With DFT (r2SCAN), we obtain for an Al12Re(211) slab [Im-3] (top layer half a layer of Al, then Al) a mean of the two principal surface stresses (tension positive) of 1.0 N/m. Calculations on an IrYSi(101) slab [Pnma] (top layer Y2Si, then Ir) with DFT (r2SCAN) yield a mean of the two principal surface stresses (tension positive) of 1.4 N/m. Calculations on a Ga4Pr9(100) slab [I4/m] (top layer half a layer of Pr, then Pr and PrGa) with DFT (r2SCAN) yield a mean of the two principal surface stresses (tension positive) of 0.9 N/m. With r²SCAN+U, we obtain for a VTiY2O6(111) slab [P21/c] (top layer 3 O, then O) a mean of the two principal surface stresses (tension positive) of 1.0 N/m. With r²SCAN+rVV10, we obtain for a MgCaSrSbP(100) slab [Cmc21] (top layer MgCaSrSbP, then MgCaSrSbP) a mean of the two principal surface stresses (tension positive) of 0.6 N/m. With DFT (r2SCAN), we obtain for a PtB(001) slab [I4/mmm] (top layer B, then 2 Pt) a mean of the two principal surface stresses (tension positive) of -1.0 N/m. Calculations on a Fe6NbGe6(10-11) slab [P6/mmm] (top layer 2 Ge, then 3 Fe) with DFT (r2SCAN) yield a mean of the two principal surface stresses (tension positive) of 2.4 N/m. Calculations on the (100) surface of CaPd4Ag [F-43m] (ending in half a plane of Ag over 2 Pd) with DFT (r2SCAN) yield a mean of the two principal surface stresses (tension positive) of 0.8 N/m. With DFT (r2SCAN), we obtain for the (110) surface of rock-salt ScP [Fm-3m] (ending in ScP over ScP) a mean of the two principal surface stresses (tension positive) of 1.2 N/m. With DFT (r2SCAN), we obtain for the (100) surface of Ba2Sn3O8 [C2/m] (ending in Ba over O) a mean of the two principal surface stresses (tension positive) of 0.1 N/m. With r²SCAN+rVV10, we obtain for a CsBrF(001) slab [I4/mmm] (top layer F, then Cs) a mean of the two principal surface stresses (tension positive) of 0.4 N/m. Calculations on a hexagonal close-packed Tc(10-11) slab (top layer Tc, then Tc) with DFT (r2SCAN) yield a mean of the two principal surface stresses (tension positive) of 4.8 N/m. Calculations on an In2La6CO(111) slab [Fm-3m] (top layer half a layer of O, then La3In) with DFT (r2SCAN) yield a mean of the two principal surface stresses (tension positive) of 0.5 N/m. Calculations on the (210) surface of Cu2ZnSnS4 [Pmn21] (ending in Cu2ZnSnS4 over Cu2ZnSnS4) with DFT (r2SCAN) yield a mean of the two principal surface stresses (tension positive) of 0.4 N/m. With r²SCAN+rVV10, we obtain for a Mg2Ba3Sb4(010) slab [C2/m] (top layer Mg2Ba3Sb4, then Mg2Ba3Sb4) a mean of the two principal surface stresses (tension positive) of 0.2 N/m. Calculations on a MgCu2SiSe2S2(100) slab [C2] (top layer half a layer of Cu, then SeS) with DFT (r2SCAN) yield a mean of the two principal surface stresses (tension positive) of 0.0 N/m. With r²SCAN+rVV10, we obtain for the (20-1) surface of Cd3Tl2Sb3 [C2/m] (ending in Tl over Cd) a mean of the two principal surface stresses (tension positive) of 0.7 N/m. Calculations on the (001) surface of Ta [P-421m] (ending in half a plane of Ta over 11 Ta) with DFT (r2SCAN) yield a mean of the two principal surface stresses (tension positive) of 3.0 N/m. With DFT (r2SCAN), we obtain for a PdTa(100) slab [P4/nmm] (top layer PdTa, then PdTa) a mean of the two principal surface stresses (tension positive) of 2.4 N/m. Calculations on a MgCuLaSe3(001) slab [P21/m] (top layer Se, then MgSe) with DFT (r2SCAN) yield a mean of the two principal surface stresses (tension positive) of 2.0 N/m. With DFT (r2SCAN), we obtain for a RuMnSrAs2(001) slab [I-4m2] (top layer half a layer of Sr, then As) a mean of the two principal surface stresses (tension positive) of 0.9 N/m. With DFT (r2SCAN), we obtain for a TaRhO4(100) slab [I41md] (top layer O, then RhTaO2) a mean of the two principal surface stresses (tension positive) of 1.0 N/m. Calculations on a Sc6PTe3Se2(010) slab [C2/m] (top layer TeSe, then 2 Sc) with DFT (r2SCAN) yield a mean of the two principal surface stresses (tension positive) of 1.2 N/m. With DFT (r2SCAN), we obtain for the (101) surface of In2MoO6 [P42/mnm] (ending in InO over O) a mean of the two principal surface stresses (tension positive) of -2.9 N/m.